Simulation summary

compound  system  theory  remark  adsorption energy difference from the bare surface (positive if weaker) [eV]
Al(CH3)2Cl adsorbate on Al-terminated Al3Ti(110) bearing 10.0 Cl atoms nm⁻²  lateral cell area: 1.4 nm²  RPBE//rev-vdW-DF2  the same calculation in rev-vdW-DF2 missed its lab check on clean surfaces; the surface itself rearranges; the layer rearranges into a lower form than its reference; an adsorbed state may be short-lived; an adsorbate has partly split; may include a further rebuilding of the surface  4.84
SiH2I2 adsorbate on the silicon-terminated (10-12) face of TaSi2 already covered by 11.8 additional silicon atoms per square nanometer  lateral cell area: 1.53 nm²  r²SCAN+rVV10//rev-vdW-DF2  the same calculation in rev-vdW-DF2 missed its lab check on clean surfaces; an adsorbed state may be short-lived; it may split as it lands; it binds differently on the clean surface  0.47
IrCp(CO)2 adsorbed on Ir(111) precovered with 7.4 O per nm²  lateral cell area: 1.61 nm²  rev-vdW-DF2  this method missed its lab check on clean surfaces; an adsorbate's ring lies on the surface, and has nearly left its metal; it binds differently on the clean surface  1.22
H2 adsorbed on Ru(0001) precovered with 5.9 CO per nm²  1.02 nm² cell  optB88-vdW//rev-vdW-DF2  the same calculation in rev-vdW-DF2 missed its lab check on clean surfaces; it may split as it lands  0.07
TaCl5 adsorbed on Al-terminated Al3Ta(110) precovered with 7.2 CH3 per nm²  1.4 nm² cell  rev-vdW-DF2  this method missed its lab check on clean surfaces; an adsorbed state may be short-lived; the layer has a lower arrangement that the search missed; it binds differently on the clean surface  1.83
Ru(dmbd)(CO)3 adsorbed on Al-terminated RuAl(100) precovered with 1.2 dmbd per nm²  1.61 nm² cell, dmbd: 2,3-dimethylbutadiene  r²SCAN+rVV10//rev-vdW-DF2  the same calculation in rev-vdW-DF2 missed its lab check on clean surfaces; it binds differently on the clean surface  -0.08
WF6 adsorbed on Si-terminated tetragonal WSi2(112) precovered with 18.5 W per nm²  1.24 nm² cell  optB88-vdW//rev-vdW-DF2  the same calculation in rev-vdW-DF2 missed its lab check on clean surfaces; an adsorbed state may be short-lived; it may split as it lands; the layer is metastable; it binds differently on the clean surface  -3.55
SiHI2 adsorbate on Si-terminated Mo3Si(110) bearing 5.9 O atoms nm⁻²  lateral cell area: 1.35 nm²  optB88-vdW//rev-vdW-DF2  the same calculation in rev-vdW-DF2 missed its lab check on clean surfaces; the layer rearranges into a higher form than its reference, and a lower one may exist; an adsorbed state may be short-lived  0.30
ScBr3 adsorbed on Al/Sc-terminated Al3Sc(111) precovered with 8.6 CH3 per nm²  1.16 nm² cell  rev-vdW-DF2  this method missed its lab check on clean surfaces; the layer rearranges into a higher form than its reference, and a lower one may exist; it binds differently on the clean surface  1.69
NO* on (CH3)3CN-precovered Mo(110), 2.9 (CH3)3CN nm⁻²  lateral cell area: 1.75 nm²  r²SCAN+rVV10//rev-vdW-DF2  the same calculation in rev-vdW-DF2 missed its lab check on clean surfaces; the clean surface's cell may differ in width  0.01
SiH2Cl2 adsorbed on Ru/Si-terminated CsCl-type RuSi(110) precovered with 3.1 PF3 per nm²  lateral cell area: 0.97 nm²  r²SCAN+rVV10//rev-vdW-DF2  the same calculation in rev-vdW-DF2 missed its lab check on clean surfaces; it may split as it lands; an adsorbed state may be short-lived  0.48
BH3 on the hfac-covered Rh(211) surface (1.7 hfac nm⁻²)  1.78 nm² cell, hfac: hexafluoroacetylacetonate  r²SCAN+rVV10//rev-vdW-DF2  the same calculation in rev-vdW-DF2 missed its lab check on clean surfaces; the layer has a lower arrangement that the search missed; the search may have missed a lower arrangement of the layer; the slab's lower magnetic state isn't used; the clean surface's cell may differ in width  0.08
SiHI2/Cl-covered δ-Ni2Si(100) (b < a < c, Ni-terminated, 5.7 Cl/nm²)  lateral cell area: 1.05 nm²  optB88-vdW//rev-vdW-DF2  the same calculation in rev-vdW-DF2 missed its lab check on clean surfaces; an adsorbed state may be short-lived  0.74
AlH(CH3)2/RhAl(110) adsorption system (Al/Rh-terminated, 7.9 CH3/nm² preadsorbed)  lateral cell area: 1.01 nm²  optB88-vdW//rev-vdW-DF2  the same calculation in rev-vdW-DF2 missed its lab check on clean surfaces; a bond is so stretched that an adsorbate may be little more than its pieces; it binds differently on the clean surface  1.76
SiH3CH3 adsorbed on Si-terminated IrSi(011) (axes b < a < c) precovered with 2.5 CH2CHCH2 per nm²  lateral cell area: 1.57 nm²  RPBE//rev-vdW-DF2  the same calculation in rev-vdW-DF2 missed its lab check on clean surfaces; it may split as it lands  0.04
AlH3(N(CH3)3) adsorbed on Al/Ni-terminated NiAl(110) precovered with 3.0 Me-amd per nm²  1.64 nm² cell, Me-amd: N,N'-dimethylacetamidinate  optB88-vdW//rev-vdW-DF2  the same calculation in rev-vdW-DF2 missed its lab check on clean surfaces; the clean surface's cell may differ in width; it binds differently on the clean surface  1.26